Simulation summary

Task: estimate the harmonic transition-state theory on rev-vdW-DF2 result for the reaction Ir(MeCp)(cod)* → Ir(cod)* + (MeCp)* on Ir(100) (cod: 1,5-cyclooctadiene) (remark: this method missed its lab check on barriers; the path may rise further; only an estimate, as no saddle converged).
Answer: log10 of the forward rate constant in s⁻¹ at 200 °C 11.5, log10 of the forward rate constant in s⁻¹ at 300 °C 11.7, log10 of the forward rate constant in s⁻¹ at 400 °C 11.8, log10(k_rev/s⁻¹) at 300 °C, per site at unit coverages -23.8 and log₁₀ of the surface reaction probability per collision from the gas phase at 300 °C 0.0